Simulation summary

Calculations on [Fe(NH3)5(H2O)]²⁺(aq) (octahedral geometry, quintet state) with ωB97M-V/SMD//B3LYP-D4 with 12 explicit outer waters yield a total outer-water charge (IAO) of 0.23 e.
With ωB97M-V/SMD//B3LYP-D4 with 12 explicit outer waters, we obtain for [Mn(C2H7NO)(H2O)4]²⁺(aq) (octahedral, sextet, ligand bound by 1 alcohol OH and 1 amine N, protonated at coordinated alcohol O; ligand, in any protonation state: ethanolamine) (remark: a structure keeps a stray imaginary mode) a total outer-water charge (IAO) of 0.43 e.
Calculations on the aqueous species FeF3(OH)(H2O)2²⁻ (octahedral geometry, quintet state) with ωB97M-V/SMD//B3LYP-D4 with 12 explicit outer waters yield a total outer-water charge (IAO) of -0.61 e.
With ωB97M-V/SMD//B3LYP-D4 with 12 explicit outer waters, we obtain for the [ReO3(HO2)(H2O2)(H2O)] species in an aqueous medium (octahedral, singlet, ligand bound by 1 O and 1 OH, protonated at O ×2 and coordinated O; ligand, in any protonation state: peroxide) a total outer-water charge (IAO) of 0.29 e.
Calculations on aqueous [Ge(H2SiO4)(OH)4]²⁻ (trigonal bipyramidal, singlet, ligand bound by 1 O, protonated at O ×2; ligand, in any protonation state: silicate) with ωB97M-V/SMD//B3LYP-D4 with 12 explicit outer waters yield a total outer-water charge (IAO) of -0.47 e.
With ωB97M-V/SMD//B3LYP-D4 with 12 explicit outer waters, we obtain for [Y(C5H7O2)(H2O)6]²⁺(aq) (dodecahedral, singlet, ligand bound by 2 carbonyl O; ligand, in any protonation state: acetylacetonate) a total outer-water charge (IAO) of 0.43 e.
Calculations on the aqueous species MnCl4²⁻ (tetrahedral, sextet) with ωB97M-V/SMD//B3LYP-D4 with 12 explicit outer waters yield a total outer-water charge (IAO) of -0.41 e.
With ωB97M-V/SMD//B3LYP-D4 with 12 explicit outer waters, we obtain for aqueous [Ti(SO4)2(H2O)4] (pentagonal bipyramidal, singlet, ligand bound by 3 sulfuryl O; ligand, in any protonation state: sulfate) a total outer-water charge (IAO) of 0.39 e.
Calculations on aqueous [LaF5(OH)]³⁻ (octahedral, singlet) with ωB97M-V/SMD//B3LYP-D4 with 12 explicit outer waters yield a total outer-water charge (IAO) of -0.89 e.
Calculations on [Hg(C3H4N2)(OH)(H2O)2]+ in aqueous media (seesaw, singlet, ligand bound by 1 ring N, protonated at ring N; ligand, in any protonation state: pyrazole) with ωB97M-V/SMD//B3LYP-D4 with 12 explicit outer waters (remark: a structure keeps a stray imaginary mode) yield a total outer-water charge (IAO) of 0.15 e.
Calculations on the aqueous species WO2F3(OH)²⁻ (oct., spin mult. 1) with ωB97M-V/SMD//B3LYP-D4 with 12 explicit outer waters yield a total outer-water charge (IAO) of -0.34 e.
Calculations on [Co(C2H7NO)(H2O)4]3+ (solvent: water) (octahedral, singlet, ligand bound by 1 alcohol OH and 1 amine N, protonated at coordinated alcohol O; ligand, in any protonation state: ethanolamine) with ωB97M-V/SMD//B3LYP-D4 with 12 explicit outer waters yield a total outer-water charge (IAO) of 0.88 e.
Calculations on the [SnF4(H2O)2] species in an aqueous medium (oct., spin mult. 1) with ωB97M-V/SMD//B3LYP-D4 with 12 explicit outer waters yield a total outer-water charge (IAO) of 0.29 e.